First-principles data

## Al5PAs3Sb (space group Imm2), under biaxial strain of +1.2% in the (001) plane
DFT (PBE) results
elastic strain energy: 2.153 meV atom⁻¹
average in-plane normal stress (+ tensile, − compressive): 1.195 GPa

## silver copper sulfide (space group Cmcm), under biaxial strain of +3% in the (001) plane
DFT (PBE) results
elastic strain energy: 12.66 meV atom⁻¹
average in-plane normal stress (+ tensile, − compressive): 3.363 GPa

## W2NbTa2C5 (space group R-3m), under biaxial strain of -1.5% in the (0001) plane
PET-MAD-S 1.6 (machine-learned potential) results
elastic strain energy: 6.346 meV atom⁻¹
average in-plane normal stress (+ tensile, − compressive): -6.335 GPa

## ordered Sn0.5Si0.5O2 (space group Pnc2), applied [001]–[010] shear of +2.25%
DFT (PBE) results
elastic strain energy: 0.465 meV atom⁻¹
τ_shear: 0.633 GPa

## tetragonal BaTiO3 (space group P4mm), -0.75% biaxial strain in the (001) plane
rigid-ion Morse (force field) results
remark: doubtful
elastic strain energy: 0.997 meV atom⁻¹
average in-plane normal stress (+ tensile, − compressive): -1.663 GPa

## AlBN2 (space group P3m1), applied [1-100]–[11-20] shear of +2.25%
DFT (PBEsol) results
elastic strain energy: 1.724 meV atom⁻¹
τ_shear: 2.964 GPa

## Cd3SSeTe (space group P3m1), +1.5% biaxial strain in the (0001) plane
Stillinger-Weber (force field) results
elastic strain energy: 3.896 meV atom⁻¹
average in-plane normal stress (+ tensile, − compressive): 1.446 GPa

## MoW3S2Se6 (space group P3m1), under biaxial strain of -1.6% in the (0001) plane
CHGNet 0.3.0+D3(BJ) (machine-learned potential) results
elastic strain energy: 6.266 meV atom⁻¹
average in-plane normal stress (+ tensile, − compressive): -3.114 GPa

## ordered Ta0.5Nb0.5C (space group P-6m2), under biaxial strain of -0.8% in the (0001) plane
PET-OMat-S (machine-learned potential) results
elastic strain energy: 2.811 meV atom⁻¹
average in-plane normal stress (+ tensile, − compressive): -4.252 GPa

## ZrHfSi2O8 (space group I-4m2), +2.4% strain along [100], no Poisson relaxation
PET-MAD-S 1.6 (machine-learned potential) results
elastic strain energy: 7.554 meV atom⁻¹
uniaxial stress (tension positive): 8.864 GPa

## SnHfSr2O6 (space group I4/m), under biaxial strain of -3% in the (001) plane
PET-OMat-S (machine-learned potential) results
elastic strain energy: 22.38 meV atom⁻¹
average in-plane normal stress (+ tensile, − compressive): -9.012 GPa

## PtNi3Al4 (space group P4/mmm), +2.4% biaxial strain in the (001) plane
revPBE results
remark: doubtful: it includes the strain energy of another functional's geometry
elastic strain energy: 1.163 meV atom⁻¹

## TaNb3P4 (space group Pmm2), +2.4% biaxial strain in the (010) plane
DFT (PBEsol) results
elastic strain energy: 17.28 meV atom⁻¹
average in-plane normal stress (+ tensile, − compressive): 7.406 GPa

## cadmium iodide, nanosheet, +3% in-plane biaxial strain
r2SCAN meta-GGA results
elastic strain energy: 10.05 meV atom⁻¹
average in-plane stress σ2D (+ tensile, − compressive): 0.984 N/m

## MoW2O9 (space group Cmmm), uniaxial strain ∥ [100]: +2%
DFT (PBE) results
remark: doubtful
elastic strain energy: 6.158 meV atom⁻¹

## rutile-type ruthenium(IV) oxide, under biaxial strain of -1.2% in the (001) plane
PET-MAD-S 1.6 (machine-learned potential) results
elastic strain energy: 3.837 meV atom⁻¹
average in-plane normal stress (+ tensile, − compressive): -5.020 GPa